{"formula": "hcp cadmium metal", "case": "+1.6% uniaxial strain along [0001]", "xc": "r²SCAN", "DOS near EF (about ±0.2 eV) [states/eV per atom]": 0.205, "Fermi velocity averaged over the Fermi surface [10⁵ m/s]": 15.04}